{"compound": "gaseous AlBr3(AsH3)", "method": "PBE0-D3(BJ)", "Al-Br bond distance, center to ligand [angstrom]": 2.263, "Al-As bond distance, center to ligand [angstrom]": 2.572, "partial charge on the central Al from IAO population analysis [e]": 0.67, "central-atom Al charge from Bader charge analysis [e]": 2.32}